Calculated properties

When trimethylgallium adsorbed on a full inhibitor layer of aniline (bound by aniline + OH* → C6H6N* + H2O; 4.2 per nm²), less one molecule per cell, on amorphous HfO2 with 6.7 OH per 100 Å² of surface (1.19 nm² cell, gas at 10 Pa) is calculated with transition-state theory on ωB97M-V//r2SCAN+rVV10 (remark: not checked against measurements; one patch of a glass that a learned potential made; with estimated vibrations), the log10 of the equilibrium site occupancy (fraction of sites) by the intact molecule at 250 °C, neglecting reactions is -5.4.